DFT (PBEsol) gives Au3Lu (100) (Pmmn) (t_film = 7.4 Å) a calculated bandgap of 0.00 eV. DD-PBE0 gives AgCa2NaBr6 (R3) a calculated maximum gap around the Fermi energy of 5.616 eV and a calculated energy gap between occupied and unoccupied states of 5.616 eV. SCAN gives GaAu3Sr (P4/nmm) a calculated bandgap of 0.00 eV. PET-OMat-S+D3(BJ) (machine-learned potential) predicts that Zr2Hf3SSe9 (Cm) has a cell volume per atom of 24.1 Å^3/atom.